Calculated properties

Mn3Au4 (space group #139), vanadium dopant on a manganese site (14-fold site), 1 in 15 / r²SCAN (remark: not the ground state) / DOS near EF (about ±0.4 eV): 0.388 states/eV per atom / spin polarisation in the vicinity of the Fermi level: -8.33 % / cell spin magnetic moment: 62.43 μB / largest on-site spin moment: 4.267 μB
Sr2Fe3O3S2 (space group Pbam), Cl substituting for S, 1 in 8 / GGA-PBEsol / DOS near EF (about ±0.4 eV): 0.520 states/eV per atom / spin polarisation in the vicinity of the Fermi level: -51.56 % / cell spin magnetic moment: 42.77 μB / largest on-site spin moment: 3.138 μB
Sc4PdGa3 (space group #25), niobium dopant on a scandium site (next to 7 Ga), 1 in 16 / r²SCAN+SOC / DOS near EF (about ±0.4 eV): 0.703 states/eV per atom
MoCuAl2 (space group #123) / mBEEF / DOS near EF (about ±0.4 eV): 0.399 states/eV per atom / spin polarisation in the vicinity of the Fermi level: 22.49 % / largest on-site spin moment: 0.520 μB